First-principles data

formula; system; functional; remark; back-bond strength as mean ICOHP before modification, Rh–Rh bonds that stay intact at surface Rh bonding to 1 added N [eV]; ICOHP_avg,after of retained Rh–Rh back bonds for surface Rh coordinated by 1 added N [eV]
N/Rh(111) with 8.0 N atoms nm⁻² adsorbed on the originally clean surface; 0.75 nm² cell; r²SCAN+rVV10; "from a provisional projection; r2SCAN+rVV10's magnetism here may be an artefact"; -1.27; -1.10